First-principles data

Task: estimate the r2SCAN+rVV10 result for Ba3SnTeS4 in No. 63.
Answer: electron effective mass along [100] 0.35 m₀, electron mass parallel to the c-axis 0.65 m₀ and effective mass of electrons along the crystallographic b axis 0.90 m₀

Q: What does HSE06 give for YBiNi2O6 in No. 146?
A: The size of the largest magnetic moment inside any nickel atomic sphere is 1.69 Bohr magnetons.

Task: estimate the r2SCAN result for Na2CaMgF6 in No. 14.
Answer: DOS effective mass m_d* of the conduction band 0.57 m₀, effective conduction band density of states (300 K) 1.1e+19 per cm³, ΔE to next CB 2.08 eV, hole effective mass m_h* 11 m₀, hole density-of-states effective mass 24 m₀ and effective density of states for holes at T = 300 K 3e+21 per cm³

Q: What does r2SCAN+rVV10 shifted to the HSE06 gap give for TlSnS3 in No. 2?
A: The static refractive index n(0) is 2.63, the high-frequency relative permittivity is 6.94, the n(589 nm) is 2.90, the Δn (long-wavelength limit) is 0.326, the birefringence at a wavelength of 589 nm is 0.449 and the direct absorption edge (α = 1 μm⁻¹) is 2.35 eV.

Task: estimate the r2SCAN result for Ba2IrGa3 in No. 194.
Answer: modulus of rigidity 26.5 GPa, modulus of elasticity in tension 67.0 GPa, Poisson's ratio ν 0.26, ρ 7.69 g/cm^3, bulk modulus B 41.7 GPa and universal anisotropic index 1.5

Task: estimate the r2SCAN result for Zn7O2(AsO6)(AsO4) in No. 74.
Answer: electron effective mass m* 0.28 m₀

Task: estimate the r2SCAN+rVV10 shifted to the HSE06 gap result for ordered Cd0.75Zn0.25Cl2 in No. 166.
Answer: direct absorption edge (α = 1 μm⁻¹) 5.33 eV, computed E_onset − E_g 0.28 eV, direct absorption edge (α = 10 μm⁻¹) 5.98 eV, α_dir(589 nm) 0.00 per μm and theoretical maximum power conversion efficiency of a 0.5 μm thick solar cell from direct absorption 0.0 %

Task: estimate the r2SCAN result for YAgHg2F8 in I422.
Answer: average net Bader charge per Ag atom 0.82 e, average net Bader charge per Y atom 2.42 e, average net Bader charge per Hg atom 1.37 e and average net Bader charge per F atom -0.75 e